## homogeneous gas reaction NbBr5 + CH3 → NbBr4 + CH3Br (abstraction route)
PBE0-D3(BJ)//ωB97X-D3(BJ) results
remark: the same calculation in ωB97M-V missed its lab check on activation energies
doublet TS enthalpy relative to isolated reactants (T = 298 K): -2.3 kJ mol⁻¹